PBE predicts that trigonal Al2GaInN4 (P3m1, No. 156) (-1% biaxial strain in the (0001) plane) has a calculated lowest direct bandgap of 1.153 eV.

PBEsol gives layered perovskite Sr2RuO4 (I4/mmm) a lattice constant a of 3.831 Å, a c-axis length of 12.69 Å, a ρ of 6.068 g cm⁻³, an average nearest-neighbor distance of 2.099 Å, a distance from strontium to the closest atom in its first coordination shell of 2.408 Å and a maximum first-shell bond length around strontium of 2.716 Å. Measurements on it find a = 3.87, c = 12.74 Å (K2NiF4 type) and a density of 5.911 g/cm³ (K2NiF4 type).